Calculated properties

Calculations on Ir on Al's site in In3AlAs4 (P-43m) (an ordered alloy) with r2SCAN+rVV10 (remark: the spin is unsure) yield a number of unpaired electrons (q = +2) of 0.0, a number of unpaired electrons (q = +1) of 1 and an Ir local moment for q = +1 (PAW sphere) of 0.35 μ_B.
With r2SCAN, we obtain for a Pd dopant on a Mg site in ordered Mg$_{0.125}$Zn$_{0.875}$Se (F-43m, #216) (alloy with an ordered atomic arrangement) (remark: the spin is unsure) a number of unpaired electrons (q = 0) of 2, a number of unpaired electrons (q = -1) of 1, a Pd local moment for q = 0 (PAW sphere) of 0.92 μ_B and a Pd local moment for q = -1 (PAW sphere) of 0.60 μ_B.
Calculations on a Be dopant on a Mg site in sellaite (F$_{2}$Mg) with r2SCAN yield a number of unpaired electrons (q = +1) of 1 and a number of unpaired electrons (q = 0) of 0.0.
With r2SCAN, we obtain for a vanadium dopant on a Zn site in ordered Mg$_{0.25}$Zn$_{0.75}$Se (P-43m, #215) (alloy with an ordered atomic arrangement) a number of unpaired electrons (q = +1) of 2, a number of unpaired electrons (q = 0) of 3, a V local moment for q = +1 (PAW sphere) of 1.93 μ_B and a V local moment for q = 0 (PAW sphere) of 2.55 μ_B.
Calculations on interstitial Si in InAl3P4 (P-43m) (an ordered alloy) with r2SCAN (remark: the spin is unsure; a lower state may be missing) yield a number of unpaired electrons (q = +2) of 0.0, a number of unpaired electrons (q = -1) of 1, a number of unpaired electrons (q = -2) of 0.0 and a Si local moment for q = -1 (PAW sphere) of 0.01 μ_B.
Calculations on Rh on Ti's site in cubic SrTiO3 (Pm-3m) with r2SCAN (remark: the spin is unsure) yield a number of unpaired electrons (q = +2) of 3, a number of unpaired electrons (q = +1) of 2, a number of unpaired electrons (q = 0) of 1, a number of unpaired electrons (q = -1) of 0.0, a Rh local moment for q = +2 (PAW sphere) of 1.42 μ_B and a Rh local moment for q = +1 (PAW sphere) of 1.12 μ_B.
With r2SCAN, we obtain for a Re dopant on an Al site in Al$_{3}$N$_{4}$Y (Cm, #8) (atomically ordered alloy, substitution at the 2a Wyckoff site, 4 neighbouring N atoms, average site–N distance 1.96 Å) (remark: the spin is unsure) a number of unpaired electrons (q = +4) of 0.0, a number of unpaired electrons (q = +3) of 1, a number of unpaired electrons (q = +2) of 2, a number of unpaired electrons (q = +1) of 1, a number of unpaired electrons (q = 0) of 2 and a number of unpaired electrons (q = -1) of 1.
With r2SCAN, we obtain for W on Si's site in Si2CN4 (Aea2) (remark: the spin is unsure) a number of unpaired electrons (q = +2) of 0.0, a number of unpaired electrons (q = +1) of 1, a number of unpaired electrons (q = 0) of 2, a number of unpaired electrons (q = -2) of 0.0, a number of unpaired electrons (q = -3) of 1 and a number of unpaired electrons (q = -4) of 0.0.